Simulation summary

| Compound | Space group | System | Method | Remark | Result |
|---|---|---|---|---|---|
| amorphous SiO₂ on (001) β-Ga₂O₃ | - | Ga atom (bonded to 6 O at 1.91 to 2.23 Å; 3.9 Å into the β-Ga2O3 from the interface) in a stack | HSE06 ΔSCF | atoms' shifts narrowly missed their lab check; one small model of the interface | Ga 2p core-level shift relative to the mean binding energy inside the β-Ga₂O₃ -0.03 eV |
| GaAl7N8 | Cm | Er on Ga's site, an ordered alloy, with the pure elements as reservoirs | r2SCAN with HSE06 band edges | the guest's 4f shell is frozen; not checked against measurements | formation energy ΔEf with the Fermi level at the center of the bandgap -0.57 eV; energetically most favorable charge state, Fermi level halfway between VBM and CBM 0.00 e |
| a-SiO₂ (4.1 F/nm²) | - | surface Si atom (bonded to F and 2 O, and to C of the adsorbate; 1.2 Å below the adsorbate-free surface's top heavy atom) beside reacted AlMe2Cl (split into CH3AlCl (on O) and CH3 (on Si)), areal coverage of 0.69 per square nanometer | HSE06 ΔSCF on r2SCAN+rVV10 geometries | its lab check passed, but had no case like this; one small patch, and a learned potential made the glass; the surface is metastable, as it has a lower form; other products may be lower | Si 2p3/2 core-electron binding energy (CEBE) from the adsorbate-free substrate's vacuum level on a scale anchored to one measured line 109.09 eV; ΔEB(Si 2p3/2) relative to the substrate line -0.48 eV |
| gas-phase reaction Ga(NMe2)3 + NH3 → Ga(NH2)(NMe2)2 + HNMe2 | - | - | CCSD(T)//PBE0-D3(BJ) | not checked against measurements; the barrier from the reactants' complex may be much higher | ΔH^‡ at 298 K for one step, referenced to isolated reactants 1.2 kJ mol⁻¹ |